First-principles data

| Crystal | Symmetry | Case | Method | Remark | Result |
|---|---|---|---|---|---|
| Sc2InN | Cmcm | - | PET-OMAD-S (machine-learned potential) | without LO-TO splitting | top optical phonon 479 cm⁻¹ |
| rhombohedral FeCo4Ga3 | #166 | neutral iron vacancy, 32-atom supercell | DFT-r2SCAN | doubtful | density of states within about 0.4 eV of the Fermi level 0.530 states/eV per atom; spin polarisation near the Fermi level -9.28 %; net spin moment of the cell 19.05 μB; largest spin moment on one atom 3.036 μB |